Formula & Case & Method & Remark & Result \\
\hline
interstitial oxygen in amorphous indium gallium zinc oxide (In:Ga:Zn = 3:1:1) & at a site where it rests at charge 0 as a peroxide ion, with O bonded to In at 2.23 Å, In at 2.26 Å, and O bonded to In at 2.08 Å, Ga at 2.14 Å, Fermi level at the conduction band minimum, against ½O2 & HSE06 & a learned potential made the glass; not checked against measurements, and a related check on crystals missed; a single hole may be bound too weakly; one site in one model; includes a lasting rearrangement of the glass & E$_{form}$, charge state -1 0.68 eV \\
interstitial O near the interface of GeO2 on Ge(001) & 3.8 Å into the Ge from interface 1, bonded to 2 Ge at charge 0, Fermi level at the VBM of Ge, against O2 molecules & HISS & one site in one model; not converged with the cell's size; not checked against measurements & E$_{form}$(q = 0) -1.76 eV \\
CHOH adsorbed on the Ir(111) surface with 1.9 preadsorbed Cp ligands per nm² & 1.61 nm² cell & RPBE//rev-vdW-DF2 & the same calculation in rev-vdW-DF2 missed its lab check on clean surfaces; the layer has a lower arrangement that the search missed & reaction energy to form it from the gases CH$_{4}$, H$_{2}$O and H$_{2}$ 1.91 eV \\
interstitial H near the orthorhombic Hf$_{0.5}$Zr$_{0.5}$O$_{2}$(100)/amorphous SiO$_{2}$ interface & 1.8 Å into the amorphous SiO2 from interface 1, bonded to 1 O at charge +1, bonded to 1 Si at charge -1, Fermi level at the VBM of orthorhombic Hf0.5Zr0.5O2, against H2 molecules & HISS & one site in one model; the H stays a proton, with its electrons on the stack's own atoms; not checked against measurements & E$_{form}$(q = 0) 1.70 eV \\
a Si vacancy near the interface of nitrided SiO2 on the polar faces of 4H-SiC & 1.3 Å into the 4H-SiC from interface 2, the C face, (000-1), of 4H-SiC against nitrided SiO2, at a site bonded to 2 C + 2 N, Fermi level at the VBM of 4H-SiC, against Si & HSE06 & one site in one model; includes a wider rearrangement of the stack; not checked against measurements & E$_{form}$(q = 0) 4.70 eV; E$_{form}$(q = -1) 6.90 eV; E$_{form}$(q = -2) 9.91 eV \\
SiH$_{2}$Cl adsorbed on a silicon-terminated TaSi$_{2}$(10$\bar{1}$2) slab precovered with 9.2 chlorine atoms per nm² & 1.53 nm² cell & rev-vdW-DF2 & this method missed its lab check on clean surfaces; the surface itself rearranges; the layer rearranges into a higher form than its reference, and a lower one may exist; the layer has a lower arrangement that the search missed; may include a further rebuilding of the surface; the layer is metastable & reaction energy to form it from the gases SiH$_{4}$, HCl and H$_{2}$ -0.55 eV; change in adsorption energy relative to the clean surface (positive = weaker binding) 1.22 eV \\
F_i in amorphous Ga$_{2}$O$_{3}$ & at a site where it rests at charge -1 as a fluoride ion, with F bonded to Ga at 1.86 Å, Ga at 1.99 Å, Fermi level at the conduction band minimum, against ½F2 & HSE06 (relaxed in HSE06) & a learned potential made the glass; not checked against measurements; one site in one model & E$_{form}$, charge state -1 -4.06 eV \\
H_O in a-InNbO (In:Nb = 5:1) & mean over sites, Fermi level at the conduction band minimum, against ½O2 and ½H2 & r2SCAN & a learned potential made the glass; not checked against measurements; single trapped electrons weren't searched, and may be lower in hybrids; some of its traps are shallow in r2SCAN, and may ionise in a larger cell & E$_{form}$, charge state -1 4.69 eV \\
oxygen vacancy in amorphous In–Al–Zn–O (In:Al:Zn = 3:1:2) & mean over sites, Fermi level at the conduction band minimum, against ½O2 & r2SCAN & a learned potential made the glass; not checked against measurements; some of its traps are shallow in r2SCAN, and may ionise in a larger cell & E$_{form}$, charge state 0 3.83 eV \\
SiHCl2 adsorbed on Ru/Si-terminated CsCl-type RuSi(110) precovered with 3.1 PF3 per nm² & 0.97 nm² cell & rev-vdW-DF2 & this method missed its lab check on clean surfaces & reaction energy to form it from the gases HCl, SiH$_{4}$ and H$_{2}$ -2.83 eV; change in adsorption energy relative to the clean surface (positive = weaker binding) 0.28 eV \\
interstitial O atom close to the interface of amorphous HfO$_{2}$ with single-layer WSe$_{2}$ & 0.2 Å into the monolayer WSe2 from interface 1, bonded to 1 Hf + 1 Se at charge 0, bonded to 3 Hf at charge -2, Fermi level at the VBM of monolayer WSe2, against O2 molecules & HSE06+D3(BJ) & one site in one model; the defect moves or rebonds away from this site; not converged with the cell's size; its depth differs with its charge; not checked against measurements & E$_{form}$(q = -2) -1.00 eV \\
amorphous gallium zinc oxide (Ga:Zn = 5:1 in atomic ratio) with interstitial oxygen & mean over sites, Fermi level at the conduction band minimum, against ½O2 & HSE06 (relaxed in HSE06) & a learned potential made the glass; not checked against measurements, and a related check on crystals missed & E$_{form}$, charge state 0 1.18 eV; E$_{form}$, charge state -1 -0.15 eV; E$_{form}$, charge state -2 -2.24 eV \\